- trigonal caesium antimony bromide, tin atom occupying an antimony lattice site (SnSb), 1 in every 4 substituted: PBE (remark: doubtful: the moment doesn't fit the electron count, so bands are partly filled on this k-mesh) net spin moment of the cell 0.776 μB, largest spin moment on one atom 0.138 μB